DFT results

[BEEF-vdW on rev-vdW-DF2 geometries] clean (0001) facet of α-phase Al₂O₃, ordered monolayer of the alcohol C12H26O (R-OH → RO* + H*, R = dodecyl, H* on a surface anion), 3.41 molecules per nm², 2 per cell (remark: this kind of calculation missed its lab check; such changes were mostly too negative): ΔWF upon coating (vacuum-level offset, band bending not included) = 1.11 eV
[rev-vdW-DF2//r²SCAN+rVV10] Cu (111), bare, bis(ethylcyclopentadienyl)ruthenium adsorbed on a full inhibitor layer of acetic acid (bound by AcOH → C2H3O2* + ½ H2; 6.7 per nm²), 1.48 nm² cell (remark: not checked against measurements): molecular E_ads, negative for exothermic adsorption = -0.40 eV
[r²SCAN+rVV10] monoclinic (P21/c) HfO2 with Al on 12.5% of the cation sites and compensating vacancies on 3.12% of the O sites, with the dopants filling adjacent cation planes in turn, normal to the polar phase's a axis, stress-free, Hf28Al4O62 cell: lattice angle β = 99.6 °, volume per cation = 33.41 Å3
[rev-vdW-DF2] Al(CH₃)Cl* → AlCl* + CH₃* on Al/Ir-terminated IrAl(110) (remark: this method puts whole depositions too far uphill): ΔE_rxn (species adsorbed separately) = -0.11 eV
[r2SCAN] carborundum in #216, slip by 1/6[11-2] on the (111) plane, in the glide set, with 2×10²⁰ free electrons per cm³: magnitude of the slip vector = 1.778 Å
[rev-vdW-DF2] I substituting for one Si atom at a depth of 5.4 Å in Sc-terminated ScSi(010), axes c < a < b (remark: this method missed its lab check on pure metals): substitutional formation energy E_f (μ_I from gaseous HI minus 1/2 H₂, μ_Si from bulk solid Si) = 1.91 eV
[LAK on r²SCAN geometries] amorphous In-Ga-Zn oxide (In:Ga:Zn = 5:1:6), Ga atom (bonded to 4 O; 2.85 Å from the defect) at interstitial H (charge -1; as a hydroxyl; nearest metals In at 2.6 Å, In at 2.7 Å, In at 2.7 Å, Zn at 2.8 Å and Ga at 2.9 Å) (remark: such values missed their lab check; a learned potential made the glass; metals trap two of the electrons, and in HSE06 such forms are almost never as stable as charge +1; includes a lasting rearrangement of the glass): ⁷¹Ga QCC (C_Q) = 22.5 MHz
[TASK] Ge dangling bond back-bonded to two Ge and one O near the GeO₂/Ge(001) interface, 0.8 Å into the Ge from interface 1 (remark: one site in one model; the same calculation in HSE06 failed its lab check on Si and SiC): effective Hubbard correlation energy U of the defect at charge 0 = 0.50 eV
[r²SCAN+rVV10] a free-standing (110) film of 4 cation layers cut from rutile (P42/mnm) SnO2, in-plane lattice relaxed, with areas as cut, bare (remark: not checked against measurements): specific surface energy (mean of both faces) = 1.49 J/m², energy above the bulk P42/mnm rutile phase = 499.6 meV per cation, vacuum-level difference ΔE_vac between the two sides (absolute value) = 0.00 eV
[transition-state theory on rev-vdW-DF2//r²SCAN+rVV10] bare Mo(110), reaction MoOF4 → MoOF3* + F* at a full inhibitor layer of butanethiol (bound by BuSH → C4H9S* + ½ H2; 5.9 per nm²), 1.54 nm² cell, gas at 10 Pa (remark: not checked against measurements; from a constrained structure, not a true saddle; its electronic state is in doubt; the adsorbed precursor is ionized, so this holds only at about one per cell; the inhibitors move aside, over an unknown barrier; the top may be a constrained point on the way into the layer; with estimated vibrations): Arrhenius activation energy of the reaction from the adsorbed state at 400 °C = 1.86 eV, base-10 logarithm of the unimolecular rate constant from the adsorbed state in s⁻¹ at 400 °C = -1.7, log10(r_fwd / s⁻¹) per site at 400 °C, reverse reaction neglected = -6.8
[transition-state theory on ωB97M-V//r²SCAN+rVV10] amorphous Si₃N₄ surface with 4.3 NH₂ nm⁻² and 4.3 NH nm⁻², reaction N-H* + Ti(NMe2)4 → N-Ti(NMe2)3* + HNMe2 (Ti(NMe2)4 = tetrakis(dimethylamido)titanium) at a full inhibitor layer of acetic acid (bound by AcOH + NH2* → C2H3O2* + NH3; 4.3 per nm²), less one molecule per cell,, 1.16 nm² cell, gas at 10 Pa (remark: not checked against measurements; from a constrained structure, not a true saddle; its edge-sharing tetrahedra may be unusually reactive; one patch of a glass that a learned potential made; the slab has a lower form; with estimated vibrations): log10 of the net rate per site in s⁻¹ at 150 °C, ignoring competing reactions = -4.3, log10 of the net rate per site in s⁻¹ at 250 °C, ignoring competing reactions = -4.3, log10 of the net rate per site in s⁻¹ at 350 °C, ignoring competing reactions = -4.2
[r2SCAN] germanium in #227, ordered substitutional alloy with Si occupying 1/8 of the Ge sites, neutral Ge7Si cell of symmetry P-43m, in shear on (111) along [11-2], other stresses relaxed: shortest interatomic distance d(Ge–Ge) at the highest stress for pairs that were neighbours before straining = 2.44 Å, length of the longest original Ge–Ge bond at the stress maximum = 2.53 Å, minimum Ge–Si distance at maximum stress among atoms that are neighbors in the unstrained crystal = 2.4 Å, d_max(Ge–Si) at peak stress over pairs that are neighbors at zero strain = 2.47 Å